alpha-ThSi2-type LaGe$_2$ was studied in the RPA on the volume (on r²SCAN's orbitals), where its volume in the random-phase approximation equals 23.39 Å³ per atom.

Within the RPA on the volume (on r²SCAN's orbitals), SnBiSbTe (R3m, no. 160) is found to have a volume in the random-phase approximation of 32.15 Å³ per atom.